Computed values

CPb2Si (space group No. 25), -1.2% uniaxial strain along [001]; rev-vdW-DF2; lattice constant a: 3.176 Å; lattice constant b: 3.588 Å; lattice constant c: 8.190 Å; density: 8.085 g/cm³; mean distance to the nearest neighbour: 2.244 Å; shortest distance from Pb to its first shell of neighbours: 2.421 Å
O6Si2Ti (space group No. 21); DFT (PBEsol); lattice constant a: 5.156 Å; lattice constant b: 9.436 Å; lattice constant c: 5.825 Å; density: 2.344 g/cm³; mean distance to the nearest neighbour: 1.643 Å; shortest distance from Ti to its first shell of neighbours: 1.801 Å
LiSbTe2 (space group No. 166), -3% biaxial strain in the (0001) plane; DFT (PBE); lattice constant a: 4.211 Å; lattice constant c: 21.65 Å; density: 5.751 g/cm³; mean distance to the nearest neighbour: 3.008 Å; shortest distance from Sb to its first shell of neighbours: 3.069 Å; longest distance from Sb to its first shell of neighbours: 3.069 Å
N3NbTa2 (space group No. 143); r2SCAN meta-GGA; lattice constant a: 5.216 Å; lattice constant c: 5.819 Å; density: 12.03 g/cm³; mean distance to the nearest neighbour: 2.085 Å